trigonal ordered Ba₀.₅Sr₀.₅CaOTe (P3m1), (0001) plane strained biaxially by +1.2%
functional: r²SCAN+D4
static dielectric constant κ: 12.5